Simulation summary

An O atom (in Cl3H2Hf2O3; bonded to H and Hf; accepting an H bond from O) of the adsorbed product of the step Hf-O-H* + HfCl4 → Hf-O-HfCl3* + HCl (earlier: HfCl4 binds at O-H and loses Cl as HCl, then H2O replaces the grafted group's Cl with OH, releasing HCl (three times)) on hydroxylated α-cristobalite SiO2(101) (single silanols, 4.9 OH/nm²) (coverage 0.61 × 10¹⁴ cm⁻²) was studied in HSE06 ΔSCF on r2SCAN+rVV10 geometries (remark: its lab check passed, but had no case like this; the product may have lower forms), where its O 1s binding energy (referenced to the vacuum level of the adsorbate-free surface, calibrated to one measured line) equals 538.16 eV and its O 1s chemical shift referenced to the substrate's own O 1s line equals 0.21 eV.
Within HSE06 ΔSCF on r2SCAN+rVV10 geometries, a surface O atom (bonded to 3 Al, and to Hf of the adsorbate; level with the adsorbate-free surface's top heavy atom; one of 3 alike) beside intact adsorbed HfI4 on Al2O3(0001) (α phase, clean surface) (coverage 0.73 × 10¹⁴ cm⁻²) (remark: its lab check passed, but had no case like this; at best metastable, as a reacted form is lower) is found to have an O 1s binding energy (referenced to the vacuum level of the adsorbate-free surface, calibrated to one measured line) of 536.28 eV and an O 1s chemical shift referenced to the substrate's own O 1s line of 1.05 eV.
Within PBEsol ΔSCF on r2SCAN+rVV10 geometries, an O atom (bonded to H and C, and to Hf of the surface; donating an H bond to O) of intact adsorbed CF3COOH on hydroxylated monoclinic HfO2(-111), with 2.3 terminal OH and 2.3 bridging OH per nm² (coverage 0.76 per nm²) (remark: its lab check passed, but had no case like this; at best metastable, as a reacted form is lower; a bond of the surface opens) is found to have an O 1s binding energy (referenced to the vacuum level of the adsorbate-free surface, calibrated to one measured line) of 537.63 eV and an O 1s chemical shift referenced to the substrate's own O 1s line of 2.28 eV.